{"compound": "FeRhNi4", "space_group": "Amm2", "method": "MACE-MPA-0 (machine-learned potential)", "G_Hill [GPa]": 84.51, "VRH-averaged elastic modulus E [GPa]": 222.1, "ν_H": 0.314, "polycrystalline P-wave velocity [km/s]": 5.796, "polycrystalline transverse sound velocity [km/s]": 3.019, "Θ_D (elastic) [K]": 442.4}
{"compound": "MgPt2Zn", "space_group": "P4/mmm", "method": "r²SCAN", "density of electronic states g(E) within roughly 0.2 eV on either side of the Fermi level [states/eV per atom]": 0.226, "Drude plasma energy ħω_p averaged over directions [eV]": 6.597, "ħω_p,ab [eV]": 6.056, "intraband plasma energy for polarisation parallel to the c axis [eV]": 7.563, "⟨ρλ⟩ (orientational average) [10⁻¹⁶ Ω m²]": 12.37, "in-plane ρλ product [10⁻¹⁶ Ω m²]": 14.24}
{"compound": "In₄Al₃Sb₃As₄", "space_group": "R3m, No. 160", "method": "PBEsol", "formation energy per atom [eV per atom]": -0.17}
{"compound": "Sc₂AgC", "space_group": "R3̄m, No. 166", "method": "HISS", "remark": "doubtful: it relaxed to a cell whose proportions differ from the given one's by over 8%", "density of electronic states g(E) within roughly 0.2 eV on either side of the Fermi level [states/eV per atom]": 0.869, "⟨v_F⟩ [10⁵ m/s]": 2.560}